{"formula": "In2BP3", "sg": "I-4m2", "xc": "TPSS", "volume [Å3/atom]": 20.7}
{"formula": "CdZn2Te3", "sg": "P3m1", "xc": "PBEsol", "volume [Å3/atom]": 29.9}
{"formula": "NbMnIrNi", "sg": "Pmmm", "xc": "MACE-MPA-0 (machine-learned potential)", "volume [Å3/atom]": 13.9}
{"formula": "AlB2N2P", "sg": "I-4m2", "case": "at 20 GPa", "xc": "r2SCAN", "remark": "without LO-TO splitting", "highest Γ-point phonon frequency [cm-1]": 1025}
{"formula": "Zr7Mo", "sg": "P4/mmm", "case": "keeping the Ta7Mo lattice", "xc": "MS-B86bl", "D(E) averaged from about 0.2 eV below to about 0.2 eV above EF [states/eV per atom]": 1.233}
{"formula": "ZrNi4Au", "sg": "F-43m", "xc": "r2SCAN", "D(E) averaged from about 0.2 eV below to about 0.2 eV above EF [states/eV per atom]": 0.592}
{"formula": "PdIn", "sg": "P63/mmc", "xc": "HSEsol+SOC", "remark": "without LO-TO splitting", "highest Γ-point phonon frequency [cm-1]": 195}
{"formula": "CdZn3Se3Te", "sg": "Cm", "xc": "Stillinger-Weber (force field)", "bulk modulus B0 [GPa]": 67}
{"formula": "Sr2MgBN3", "sg": "P4/mmm", "xc": "r2SCAN", "D_calc [g/cm3]": 3.767, "mean NN distance [Å]": 2.001, "lattice parameter a [Å]": 3.497, "unit-cell parameter c [Å]": 9.095, "average of the 6 shortest interatomic distances from the Mg site [Å]": 2.718}
{"formula": "BeZn4S5", "sg": "R3m", "xc": "PBEsol", "effective mass of electrons [m₀]": 0.20}
{"formula": "Na2In3Br5", "sg": "C2/m", "xc": "BLYP", "volume [Å3/atom]": 35.5}
{"formula": "Sb3Se2", "sg": "R-3m", "case": "(0001) plane strained biaxially by -1.2%", "xc": "GAM", "remark": "without LO-TO splitting", "highest Γ-point phonon frequency [cm-1]": 187}
{"formula": "Rb2HgGeSe4", "sg": "I-4", "xc": "PET-OMAD-S (machine-learned potential)", "remark": "doubtful: the cell is unstable against strain in DFT", "elastic stiffness constant C11 [GPa]": 41.17, "elastic stiffness constant C12 [GPa]": 25.39, "elastic stiffness constant C13 [GPa]": 14.53, "elastic stiffness constant C33 [GPa]": 20.39, "elastic stiffness constant C44 [GPa]": 6.84}
{"formula": "SiSn", "sg": "P-6m2", "xc": "TM", "theoretical band gap [eV]": 0.23}
{"formula": "SrC2-II", "xc": "HSE06", "theoretical band gap [eV]": 3.47}
{"formula": "In4SSe3Te2", "sg": "R3m", "xc": "EV93", "D(E) averaged from about 0.2 eV below to about 0.2 eV above EF [states/eV per atom]": 0.162}